Formula & Case & Functional & Remark & Shortest Ga–X distance (X = any atom) [angstrom] \\
\hline
additional gallium atom in the amorphous La₂O₃ matrix & defect charge +1, energetically preferred site of each cell, arithmetic mean over cells & r²SCAN & this method missed its lab check; a learned potential made the glass; charge or spin leaves the guest in some cells & 1.92 \\